Relaxed structures from a DFT study of interstitial C near the interface of Al2O3 on 4H-SiC(0001)

They can include metastable forms and reference structures, such as a clean host or a free molecule. Learned potentials proposed many of the starting structures, and made any amorphous part.

A periodic cell (Al50C76H4O81Si75), relaxed in r2SCAN:
286
Lattice="11.0974 0 0 -0.4268 11.0892 0 0.2194 0.2714 24.2736" pbc="T T T"
C 8.165 0.784 0.126
C 10.316 3.068 0.215
C 7.308 3.74 0.206
C 4.275 4.427 0.166
C 6.474 6.647 0.216
C 0.424 8.194 0.201
C 5.567 9.616 0.184
C 0.042 0.077 0.292
C 5.167 1.508 0.313
C 3.415 7.502 0.29
C 8.659 8.899 0.268
C 2.572 10.466 0.296
C 2.201 2.325 0.375
C 1.279 5.225 0.36
C 9.452 5.971 0.417
Si 6.475 0.254 0.805
Si 8.598 2.512 0.785
Si 5.604 3.264 0.836
Si 4.733 6.18 0.765
Si 6.877 8.391 0.791
Si 0.449 1.829 0.878
Si 7.724 5.443 0.893
Si 1.692 7.004 0.865
Si 3.912 9.199 0.909
Si 0.861 9.886 0.884
Si 8.989 10.672 0.857
Si 3.485 1.065 0.979
Si 2.63 4.048 0.989
Si 10.697 4.731 1.041
Si 9.905 7.689 0.989
C 6.475 0.297 2.724
C 8.607 2.524 2.719
C 5.611 3.273 2.744
C 4.746 6.227 2.705
C 6.912 8.439 2.713
C 3.483 1.061 2.821
C 0.499 1.804 2.77
C 2.628 4.029 2.837
C 7.74 5.474 2.782
C 1.759 6.967 2.772
C 9.89 7.705 2.841
C 3.898 9.205 2.78
C 0.921 9.923 2.774
C 9.029 10.667 2.753
C 10.726 4.742 2.873
Si 1.768 0.561 3.409
Si 9.879 1.306 3.385
Si 6.902 2.032 3.358
Si 3.924 2.793 3.427
Si 0.923 3.515 3.449
Si 9.006 4.241 3.425
Si 6.03 5.001 3.385
Si 3.062 5.763 3.412
Si 8.169 7.207 3.404
Si 5.197 7.95 3.362
Si 2.199 8.692 3.409
Si 10.309 9.442 3.414
Si 7.325 10.164 3.376
Si 4.354 10.913 3.411
Si 0.074 6.479 3.455
C 1.789 0.569 5.294
C 9.898 1.316 5.283
C 6.908 2.045 5.267
C 3.93 2.79 5.31
C 0.944 3.525 5.322
C 9.033 4.264 5.311
C 6.048 5.012 5.287
C 3.082 5.756 5.308
C 0.092 6.484 5.329
C 8.186 7.224 5.297
C 5.209 7.963 5.277
C 2.222 8.698 5.3
C 10.328 9.45 5.298
C 7.337 10.174 5.278
C 4.353 10.919 5.297
Si 6.488 0.321 5.906
Si 3.499 1.062 5.921
Si 0.514 1.8 5.92
Si 8.61 2.541 5.911
Si 5.641 3.286 5.915
Si 2.655 4.028 5.933
Si 10.754 4.756 5.933
Si 7.755 5.505 5.926
Si 4.79 6.249 5.937
Si 1.804 6.978 5.939
Si 9.901 7.722 5.919
Si 6.913 8.456 5.925
Si 3.933 9.194 5.928
Si 0.945 9.932 5.918
Si 9.045 10.68 5.909
C 6.491 0.328 7.788
C 3.51 1.07 7.806
C 0.534 1.807 7.797
C 8.618 2.552 7.793
C 5.654 3.299 7.803
C 2.67 4.033 7.817
C 10.771 4.757 7.81
C 7.776 5.521 7.813
C 4.812 6.261 7.84
C 1.823 6.975 7.82
C 9.922 7.727 7.792
C 6.932 8.469 7.82
C 3.947 9.206 7.829
C 0.966 9.931 7.794
C 9.06 10.691 7.791
Si 8.187 0.828 8.411
Si 5.223 1.571 8.42
Si 2.243 2.308 8.439
Si 10.334 3.023 8.417
Si 7.358 3.804 8.443
Si 4.38 4.533 8.449
Si 1.384 5.254 8.449
Si 9.494 6.003 8.425
Si 0.54 8.205 8.425
Si 8.65 8.961 8.432
Si -0.308 11.165 8.406
Si 6.524 6.758 8.501
Si 3.524 7.485 8.474
Si 5.663 9.7 8.467
Si 2.661 10.44 8.456
C 8.174 0.837 10.293
C 5.226 1.594 10.294
C 2.257 2.325 10.348
C 10.328 3.005 10.292
C 4.39 4.543 10.348
C 9.52 6.003 10.286
C 0.568 8.193 10.299
C 8.7 8.98 10.31
C -0.282 11.161 10.275
C 7.371 3.828 10.352
C 1.391 5.244 10.351
C 6.562 6.785 10.445
C 3.532 7.495 10.383
C 5.684 9.71 10.373
C 2.666 10.456 10.37
Si 9.082 10.737 10.831
Si 0.536 1.796 10.895
Si 8.611 2.542 10.887
Si 5.672 3.311 10.923
Si 2.679 4.047 10.944
Si 10.76 4.735 10.92
Si 9.967 7.705 10.917
Si 0.953 9.903 10.942
Si 6.481 0.362 10.968
Si 3.535 1.105 10.952
Si 7.864 5.546 11.018
Si 4.831 6.274 10.991
Si 1.815 6.962 10.96
Si 3.973 9.229 10.977
Si 7.033 8.549 11.056
H 0.566 1.752 12.371
O 9.178 10.942 12.432
O 10.654 4.596 12.496
H 4.776 6.233 12.482
O 10.006 7.697 12.548
O 6.281 0.508 12.614
O 3.677 1.208 12.638
O 8.462 2.511 12.556
O 5.651 3.26 12.594
O 2.796 4.052 12.632
O 1.829 6.898 12.625
O 3.96 9.399 12.602
O 0.822 9.681 12.592
O 8.117 5.547 12.667
O 7.202 8.757 12.661
Al 4.335 10.937 13.422
Al 4.076 2.974 13.548
Al 10.088 9.467 13.509
Al 9.327 4.11 13.585
Al 9.557 1.09 13.765
Al 6.907 2.31 13.758
Al 8.721 6.85 13.844
Al 1.762 8.404 13.779
C 8.207 8.778 13.792
Al 2.479 5.399 13.961
O 10.296 2.67 14.184
O 10.395 11.08 14.433
O 7.963 1.02 14.617
O 5.16 2.003 14.628
O 7.753 3.757 14.627
O 2.528 10 14.597
O 3.896 4.409 14.75
O 9.801 5.581 14.735
O 2.722 7.046 14.778
O 0.214 8.643 14.768
O 1.961 1.64 14.907
O 7.464 9.297 14.905
Al 1.009 11.044 14.89
O 1.191 4.536 15.006
Al 0.675 2.788 15.104
O 4.992 10.583 15.141
O 7.6 6.69 15.392
Al 6.784 10.864 15.617
Al 7.629 5.006 15.857
Al 0.008 5.516 15.964
Al 3.685 9.589 16.027
Al 4.807 1.244 16.199
Al 4.355 4.322 16.444
Al 7.799 8.305 16.355
Al 2.73 7.135 16.533
O 10.882 2.337 16.648
Al 0.206 8.586 16.609
O 0.474 10.622 16.618
O 0.851 6.874 16.676
O 6.173 4.317 16.804
O 4.437 7.997 16.842
O 6.403 1.308 16.909
O 2.197 8.844 16.859
O 3.375 11.083 17.02
O 4.033 2.683 17.093
O 9.496 8.414 17.086
O 7.171 9.977 17.112
O 8.942 5.034 17.166
O 3.186 5.493 17.272
Al 0.151 0.896 17.581
O 0.289 4.655 17.617
Al 6.771 2.812 17.747
Al 9.999 3.515 17.766
O 7.134 7.34 17.8
Al 1.829 10.394 17.84
O 8.471 2.637 18.161
Al 8.614 6.436 18.288
Al 5.485 7.756 18.273
O 1.767 1.049 18.369
Al 1.812 5.112 18.406
Al 3.228 2.038 18.518
O 0.445 9.029 18.602
O 9.578 11.176 18.567
Al 6.952 10.308 18.805
Al 9.762 9.098 18.972
O 5.409 9.417 19.013
O 10.604 2.557 19.238
O 2.34 3.498 19.166
O 2.578 9.945 19.349
Al 9.093 1.436 19.432
O 6.081 3.423 19.374
O 9.738 7.231 19.378
O 4.515 1.147 19.495
O 7.271 0.827 19.627
O 5.263 6.414 19.551
O 8.103 5.438 19.685
O 1.629 6.392 19.658
O 8.072 9.284 19.657
Al 4.171 10.441 19.705
Al 1.662 8.391 19.838
Al 6.429 5.088 19.93
Al 0.991 2.789 20.105
Al 5.866 2.012 20.477
O 3.257 8.08 20.648
Al 9.389 6.264 20.878
O 10.128 9.68 20.936
O 1.491 1.329 21.043
Al 4.358 6.878 21.089
O 9.579 1.134 21.212
O 0.665 4.143 21.178
Al 1.479 5.785 21.409
Al 8.457 9.162 21.427
O 1.284 9.129 21.527
O 4.427 10.299 21.459
Al 10.696 11.311 21.488
O 4.401 2.525 21.622
O 3.38 5.439 21.608
O 10.991 6.837 21.691
O 8.245 7.361 21.692
O 7.172 2.33 21.815
O 6.435 5.13 21.771
O 5.682 7.861 21.856
O 9.233 4.676 21.988
O 7.215 10.346 21.99
Al 2.951 1.426 22.13
Al 2.945 9.313 22.065
Al 8.224 0.93 22.393
Al 7.643 3.946 22.511
Al -0.054 8.496 22.532
Al 5.693 9.582 22.494
Al 3.923 4.044 22.616
Al 6.849 6.767 22.56
Al 10.824 4.187 22.72
O 0.346 0.341 23.141
O 3.496 8.036 23.136
O 9.33 9.114 23.12
O 2.708 10.955 23.052
O 2.576 2.817 23.171
O 1.192 5.268 23.206
H 5.364 1.771 23.493
H 9.722 6.289 23.602

A periodic cell (Al50C76H4O81Si75), relaxed in r2SCAN:
286
Lattice="11.0974 0 0 -0.4268 11.0892 0 0.2194 0.2714 24.2736" pbc="T T T"
C 8.169 0.785 0.126
C 10.315 3.068 0.227
C 7.307 3.734 0.218
C 4.273 4.424 0.172
C 6.474 6.644 0.23
C 0.429 8.198 0.197
C 5.572 9.617 0.18
C 0.049 0.079 0.294
C 5.165 1.507 0.312
C 3.42 7.497 0.282
C 8.663 8.902 0.269
C 2.58 10.462 0.289
C 2.203 2.322 0.372
C 1.281 5.225 0.376
C 9.451 5.969 0.423
Si 6.474 0.255 0.802
Si 8.597 2.509 0.796
Si 5.599 3.26 0.842
Si 4.73 6.176 0.767
Si 6.879 8.39 0.794
Si 0.448 1.829 0.883
Si 7.722 5.439 0.903
Si 1.691 7.006 0.865
Si 3.913 9.195 0.904
Si 0.863 9.886 0.883
Si 8.991 10.672 0.858
Si 3.482 1.062 0.981
Si 2.628 4.044 0.995
Si 9.906 7.69 0.984
Si 10.695 4.732 1.054
C 6.46 0.294 2.722
C 8.592 2.518 2.726
C 5.594 3.266 2.747
C 4.727 6.221 2.705
C 6.897 8.436 2.713
C 3.465 1.056 2.823
C 0.484 1.801 2.776
C 2.609 4.022 2.841
C 7.725 5.468 2.787
C 1.74 6.965 2.772
C 9.874 7.703 2.838
C 3.882 9.199 2.776
C 0.906 9.921 2.774
C 9.016 10.665 2.754
C 10.709 4.739 2.882
Si 1.748 0.555 3.414
Si 9.862 1.301 3.393
Si 6.884 2.027 3.362
Si 3.905 2.788 3.431
Si 8.988 4.233 3.432
Si 6.01 4.995 3.385
Si 3.038 5.757 3.412
Si 8.153 7.203 3.404
Si 5.177 7.945 3.357
Si 2.178 8.689 3.409
Si 10.291 9.438 3.415
Si 7.308 10.161 3.374
Si 4.336 10.908 3.409
Si 0.903 3.51 3.458
Si 0.052 6.477 3.46
C 1.753 0.56 5.302
C 9.864 1.307 5.291
C 6.877 2.038 5.27
C 3.896 2.784 5.312
C 0.906 3.516 5.332
C 9.002 4.253 5.316
C 6.015 5.003 5.283
C 3.038 5.748 5.304
C 0.052 6.478 5.334
C 8.153 7.217 5.295
C 5.171 7.954 5.267
C 2.183 8.692 5.301
C 10.293 9.443 5.3
C 7.305 10.168 5.273
C 4.321 10.912 5.295
Si 6.456 0.313 5.906
Si 3.464 1.055 5.92
Si 0.475 1.789 5.933
Si 8.575 2.531 5.922
Si 5.607 3.279 5.915
Si 2.616 4.02 5.935
Si 10.715 4.75 5.944
Si 7.723 5.495 5.922
Si 4.746 6.237 5.921
Si 1.759 6.971 5.944
Si 9.861 7.717 5.927
Si 6.874 8.449 5.914
Si 3.894 9.186 5.919
Si 0.903 9.923 5.928
Si 9.008 10.671 5.914
C 6.448 0.319 7.789
C 3.463 1.063 7.8
C 0.48 1.792 7.815
C 8.573 2.54 7.809
C 5.61 3.29 7.801
C 2.616 4.022 7.819
C 10.718 4.755 7.824
C 7.733 5.506 7.802
C 4.746 6.242 7.809
C 1.758 6.968 7.827
C 9.863 7.724 7.803
C 6.87 8.455 7.8
C 3.89 9.194 7.813
C 0.906 9.919 7.81
C 9.007 10.676 7.797
Si 8.145 0.811 8.427
Si 5.176 1.562 8.414
Si 2.191 2.296 8.439
Si 10.286 3.023 8.432
Si 4.327 4.516 8.44
Si 9.436 6.006 8.444
Si 8.576 8.951 8.436
Si 5.6 9.688 8.449
Si 2.606 10.432 8.443
Si 10.723 11.148 8.432
Si 7.311 3.798 8.451
Si 1.33 5.244 8.461
Si 6.456 6.731 8.452
Si 3.464 7.469 8.452
Si 0.471 8.193 8.453
C 8.132 0.816 10.318
C 5.174 1.581 10.283
C 2.196 2.308 10.348
C 10.279 3.016 10.311
C 4.326 4.515 10.337
C 9.45 6.025 10.314
C 6.46 6.734 10.335
C 3.455 7.47 10.349
C 0.477 8.18 10.349
C 8.57 8.963 10.312
C 2.601 10.45 10.342
C 10.729 11.136 10.316
C 7.32 3.824 10.367
C 1.33 5.23 10.367
C 5.592 9.696 10.351
Si 3.482 1.093 10.93
Si 0.475 1.783 10.893
Si 8.564 2.538 10.883
Si 5.62 3.294 10.922
Si 10.688 4.757 10.943
Si 4.761 6.249 10.949
Si 3.882 9.2 10.933
Si 8.997 10.681 10.902
Si 6.423 0.342 10.955
Si 2.624 4.028 10.953
Si 7.777 5.572 11.033
Si 1.754 6.944 10.972
Si 9.846 7.745 10.966
Si 6.866 8.455 10.991
Si 0.904 9.897 10.958
H 0.505 1.73 12.368
H 4.73 6.221 12.44
O 8.474 2.488 12.545
O 10.57 4.712 12.525
O 9.069 10.765 12.537
O 6.231 0.473 12.592
O 3.618 1.188 12.615
O 5.609 3.219 12.594
O 2.775 4.033 12.637
O 1.835 6.882 12.643
O 9.713 7.924 12.619
O 6.89 8.332 12.59
O 3.783 9.317 12.562
O 0.871 9.678 12.601
O 7.971 5.75 12.66
Al 4.204 10.89 13.386
Al 4.034 2.926 13.569
Al 8.074 7.458 13.56
Al 9.639 1.094 13.712
Al 6.925 2.348 13.721
Al 9.363 4.108 13.656
Al 1.902 8.457 13.711
Al 10.121 9.446 13.702
Al 2.542 5.423 13.952
O 10.391 2.658 14.112
O 10.512 11.131 14.386
O 8.108 1.161 14.633
O 5.156 1.954 14.645
O 7.725 3.793 14.564
O 8.638 8.961 14.628
O 2.65 10.051 14.582
O 3.929 4.394 14.741
O 2.818 7.075 14.793
O 0.371 8.681 14.771
O 2.065 1.685 14.889
C 5.48 10.386 14.884
Al 1.112 11.072 14.869
O 1.262 4.553 14.986
Al 0.735 2.803 15.077
O 9.749 5.224 15.052
O 7.62 6.833 15.24
O 5.375 9.154 15.258
Al 7.937 5.147 15.706
Al 7.368 0.239 15.873
Al 0.1 5.459 16
Al 3.715 9.351 16.005
Al 8.086 8.409 16.231
Al 4.793 1.369 16.258
Al 4.418 4.364 16.433
O 10.957 2.357 16.637
Al 2.73 7.048 16.57
Al 0.31 8.584 16.599
O 0.578 10.665 16.597
O 0.894 6.85 16.679
O 6.205 4.395 16.773
O 2.206 8.827 16.816
O 6.449 1.437 16.915
O 3.61 10.97 16.863
O 7.486 10.093 16.991
O 4.325 7.806 17.069
O 4.056 2.729 17.151
O 9.657 8.426 17.161
O 8.853 5.039 17.317
O 3.16 5.404 17.274
Al 0.265 0.925 17.585
Al 6.867 2.999 17.715
O 0.316 4.661 17.661
O 7.243 7.447 17.726
Al 10.03 3.533 17.762
Al 1.959 10.409 17.779
O 8.535 2.602 18.126
O 1.926 1.052 18.314
Al 8.618 6.476 18.348
Al 5.581 7.716 18.274
Al 1.839 5.104 18.457
Al 3.296 2.111 18.614
O 0.558 9.048 18.625
O 9.706 11.194 18.587
Al 7.118 10.278 18.734
O 5.555 9.44 18.907
Al 9.888 9.057 18.984
O 10.661 2.564 19.232
O 2.368 3.515 19.248
O 2.725 9.942 19.268
Al 9.166 1.424 19.421
O 6.163 3.442 19.377
O 9.809 7.217 19.417
O 4.617 1.149 19.458
O 7.372 0.787 19.59
O 5.343 6.416 19.578
O 1.684 6.407 19.685
O 8.191 9.277 19.65
Al 4.312 10.43 19.66
O 8.118 5.501 19.766
Al 1.778 8.412 19.815
Al 6.468 5.092 19.98
Al 1 2.817 20.16
Al 5.947 2.003 20.447
O 3.362 8.108 20.622
Al 9.426 6.276 20.918
O 1.534 1.33 21.029
O 10.205 9.668 20.982
Al 4.407 6.877 21.102
O 9.631 1.14 21.216
O 0.66 4.173 21.199
Al 1.499 5.807 21.437
Al 8.512 9.168 21.436
O 4.503 10.31 21.429
O 1.368 9.121 21.501
Al 10.742 11.318 21.492
O 4.43 2.526 21.594
O 3.408 5.447 21.616
O 11.024 6.847 21.729
O 8.284 7.378 21.731
O 7.215 2.325 21.8
O 6.444 5.126 21.81
O 5.725 7.871 21.869
O 9.244 4.682 22.017
Al 3.021 9.318 22.046
O 7.265 10.352 21.98
Al 2.995 1.42 22.128
Al 8.268 0.931 22.391
Al 7.66 3.942 22.531
Al -0.008 8.531 22.51
Al 5.748 9.593 22.49
Al 3.946 4.042 22.614
Al 6.882 6.773 22.581
Al 10.831 4.203 22.747
O 2.765 10.946 23.04
O 0.403 0.362 23.144
O 3.508 8.018 23.124
O 9.358 9.149 23.132
O 2.604 2.805 23.166
O 1.216 5.255 23.223
H 5.362 1.769 23.492
H 9.722 6.291 23.609

A periodic cell (Al50C76H4O81Si75, charge -2), relaxed in r2SCAN:
286
Lattice="11.0974 0 0 -0.4268 11.0892 0 0.2194 0.2714 24.2736" pbc="T T T"
C 8.178 0.76 0.129
C 10.336 3.032 0.207
C 7.33 3.71 0.223
C 4.29 4.399 0.167
C 6.491 6.621 0.236
C 0.436 8.17 0.193
C 5.582 9.597 0.185
C 0.054 0.049 0.305
C 5.18 1.484 0.311
C 1.296 5.189 0.345
C 3.431 7.476 0.277
C 8.673 8.875 0.268
C 2.588 10.438 0.276
C 2.22 2.294 0.368
C 9.463 5.945 0.413
Si 6.486 0.233 0.8
Si 8.617 2.483 0.787
Si 5.618 3.24 0.832
Si 4.744 6.155 0.756
Si 1.702 6.977 0.844
Si 6.889 8.369 0.789
Si 0.465 1.801 0.877
Si 7.739 5.417 0.898
Si 3.921 9.175 0.894
Si 0.875 9.858 0.874
Si 8.998 10.648 0.857
Si 3.495 1.036 0.972
Si 2.644 4.019 0.982
Si 10.709 4.701 1.018
Si 9.917 7.665 0.975
C 6.473 0.28 2.719
C 8.611 2.502 2.719
C 5.61 3.252 2.739
C 4.739 6.207 2.697
C 6.909 8.422 2.709
C 3.479 1.039 2.816
C 0.5 1.784 2.771
C 2.624 4.006 2.831
C 7.741 5.454 2.781
C 1.753 6.945 2.758
C 9.888 7.685 2.83
C 3.892 9.186 2.769
C 0.92 9.903 2.767
C 9.027 10.648 2.752
C 10.727 4.721 2.857
Si 5.188 7.933 3.348
Si 1.763 0.539 3.407
Si 9.878 1.286 3.384
Si 6.901 2.016 3.352
Si 3.919 2.774 3.42
Si 0.917 3.496 3.445
Si 9.008 4.221 3.416
Si 6.024 4.983 3.374
Si 3.051 5.743 3.4
Si 0.067 6.459 3.444
Si 8.166 7.19 3.394
Si 2.191 8.672 3.399
Si 10.306 9.422 3.406
Si 7.321 10.148 3.368
Si 4.348 10.894 3.402
C 1.768 0.553 5.293
C 9.883 1.302 5.279
C 6.894 2.036 5.255
C 3.91 2.778 5.301
C 0.921 3.51 5.32
C 9.02 4.251 5.298
C 6.028 5.002 5.269
C 3.051 5.742 5.293
C 0.068 6.471 5.32
C 8.167 7.213 5.281
C 5.183 7.952 5.256
C 2.197 8.685 5.292
C 10.31 9.436 5.289
C 7.32 10.165 5.262
C 4.335 10.908 5.286
Si 6.471 0.312 5.892
Si 3.477 1.05 5.914
Si 0.492 1.785 5.928
Si 8.595 2.531 5.905
Si 5.623 3.278 5.901
Si 2.629 4.015 5.927
Si 10.732 4.746 5.935
Si 7.739 5.492 5.906
Si 4.757 6.237 5.911
Si 1.774 6.966 5.937
Si 9.876 7.712 5.914
Si 6.888 8.446 5.9
Si 3.905 9.184 5.914
Si 0.919 9.918 5.923
Si 9.026 10.665 5.9
C 6.466 0.328 7.765
C 3.475 1.065 7.79
C 0.498 1.796 7.807
C 8.596 2.549 7.782
C 5.626 3.299 7.779
C 2.628 4.024 7.808
C 10.734 4.76 7.812
C 7.748 5.513 7.78
C 4.757 6.252 7.794
C 1.775 6.973 7.817
C 9.876 7.727 7.785
C 6.885 8.461 7.778
C 3.9 9.203 7.805
C 0.922 9.922 7.803
C 9.027 10.679 7.774
Si 8.17 0.822 8.396
Si 5.189 1.571 8.394
Si 2.21 2.3 8.444
Si 10.305 3.029 8.426
Si 7.332 3.805 8.43
Si 4.339 4.527 8.425
Si 9.45 6.012 8.432
Si 6.469 6.737 8.433
Si 0.483 8.197 8.445
Si 8.59 8.958 8.419
Si 5.615 9.698 8.43
Si 10.739 11.153 8.428
Si 1.346 5.251 8.458
Si 3.478 7.483 8.457
Si 2.617 10.44 8.457
C 5.192 1.603 10.247
C 8.168 0.84 10.263
C 10.3 3.029 10.303
C 7.347 3.839 10.329
C 4.339 4.536 10.308
C 9.46 6.037 10.296
C 6.471 6.749 10.305
C 0.479 8.186 10.327
C 8.58 8.979 10.288
C 5.614 9.724 10.312
C 10.741 11.148 10.306
C 2.219 2.319 10.35
C 1.345 5.249 10.358
C 3.47 7.501 10.356
C 2.604 10.468 10.361
Si 6.468 0.38 10.887
Si 0.496 1.793 10.896
Si 8.582 2.551 10.877
Si 5.646 3.32 10.88
Si 10.701 4.774 10.935
Si 4.776 6.267 10.938
Si 9.006 10.698 10.886
Si 3.519 1.114 10.967
Si 2.641 4.047 10.952
Si 7.784 5.588 11.014
Si 1.762 6.97 10.978
Si 9.845 7.757 10.959
Si 6.873 8.475 10.963
Si 3.911 9.242 10.954
Si 0.896 9.894 10.972
H 0.523 1.742 12.37
H 4.763 6.231 12.424
O 6.367 0.549 12.504
O 8.477 2.483 12.526
O 5.669 3.308 12.529
O 10.572 4.743 12.514
O 9.04 10.786 12.513
O 3.741 1.247 12.627
O 2.794 4.069 12.619
O 7.954 5.776 12.633
O 1.807 6.919 12.634
O 9.666 7.928 12.599
O 6.866 8.343 12.554
O 3.902 9.426 12.561
O 0.766 9.624 12.588
Al 4.508 10.919 13.352
Al 4.144 3.026 13.538
Al 8.022 7.474 13.565
Al 9.573 1.111 13.723
Al 9.394 4.172 13.689
Al 10.06 9.44 13.704
Al 6.955 2.409 13.75
Al 1.752 8.435 13.815
Al 2.529 5.445 13.995
O 10.364 2.676 14.096
O 10.426 11.123 14.394
O 7.772 3.849 14.543
O 5.307 2.179 14.631
O 8.568 8.967 14.611
O 2.325 10.075 14.563
O 8.062 1.16 14.651
O 3.961 4.474 14.684
O 2.718 7.084 14.808
O 0.205 8.569 14.792
O 1.962 1.747 14.948
Al 0.985 11.182 14.938
O 1.223 4.59 14.977
Al 0.665 2.871 15.113
O 9.766 5.29 15.066
O 7.578 6.843 15.237
C 5.104 10.688 15.151
Al 7.897 5.169 15.739
O 5.009 9.244 15.713
Al 7.218 0.198 15.834
Al 3.452 9.909 15.944
Al 0.113 5.526 16.038
Al 4.9 1.264 16.138
Al 8.032 8.429 16.236
Al 4.431 4.364 16.392
O 10.846 2.391 16.642
Al 2.78 7.125 16.597
Al 0.279 8.592 16.602
O 0.444 10.689 16.657
O 6.249 4.442 16.753
O 0.911 6.906 16.752
O 2.225 8.94 16.845
O 6.491 1.461 16.995
O 4.154 2.718 17.038
O 7.466 10.096 16.958
O 3.621 0.245 17.14
O 3.064 5.289 17.119
O 9.624 8.427 17.182
O 8.869 5.085 17.313
O 4.191 7.456 17.51
Al 11.199 0.956 17.607
Al 6.825 3.023 17.723
O 0.309 4.671 17.672
O 7.245 7.451 17.748
Al 9.993 3.585 17.802
Al 1.757 10.398 17.95
O 8.492 2.696 18.218
Al 3.301 1.881 18.332
Al 1.901 5.02 18.404
Al 8.626 6.499 18.352
Al 5.595 7.711 18.353
O 1.666 1.085 18.507
O 9.56 11.206 18.6
O 0.537 9.055 18.665
Al 7.125 10.315 18.708
O 5.566 9.467 18.93
Al 9.852 9.047 18.99
O 2.449 3.412 19.113
O 10.629 2.567 19.245
O 6.152 3.45 19.404
O 9.813 7.23 19.439
O 2.663 9.952 19.382
O 4.595 1.123 19.477
Al 9.112 1.479 19.459
O 7.356 0.797 19.645
O 1.718 6.339 19.67
O 5.466 6.412 19.701
O 8.162 9.27 19.66
Al 4.291 10.417 19.657
O 8.181 5.465 19.771
Al 1.81 8.326 19.805
Al 1.106 2.66 19.995
Al 6.53 5.063 20.018
Al 5.928 1.983 20.422
O 3.397 8.072 20.624
Al 9.454 6.237 20.913
O 10.202 9.659 20.992
O 1.537 1.271 21.082
O 0.774 4.036 21.148
Al 4.441 6.848 21.114
O 9.63 1.143 21.244
Al 1.531 5.71 21.386
Al 8.51 9.143 21.429
O 4.504 10.286 21.441
O 1.37 9.01 21.507
Al 10.733 11.312 21.506
O 4.461 2.494 21.625
O 3.443 5.415 21.625
O -0.055 6.769 21.724
O 8.309 7.343 21.733
O 7.218 2.309 21.819
O 6.513 5.096 21.851
O 5.739 7.855 21.924
O 9.306 4.612 22.009
Al 3.022 9.282 22.014
O 7.277 10.324 22.009
Al 3.022 1.388 22.099
Al 8.258 0.911 22.385
Al 7.711 3.905 22.535
Al -0.005 8.467 22.495
Al 5.748 9.577 22.491
Al 3.964 4.001 22.604
Al 6.909 6.748 22.585
Al 10.905 4.08 22.673
O 2.755 10.914 23.036
O 3.514 8.007 23.127
O 9.364 9.101 23.135
O 0.376 0.312 23.162
O 2.629 2.762 23.172
O 1.244 5.183 23.194
H 5.377 1.751 23.491
H 9.739 6.249 23.599
